formula; symmetry; theory; net magnetic moment μ [Bohr magnetons per atom]
tetragonal Co4TiGe3; I4/mmm, tetragonal; BEEF-vdW; 0.44
trigonal ReNbS3Se; P3m1, trigonal; r2SCAN+rVV10+SOC; 0.16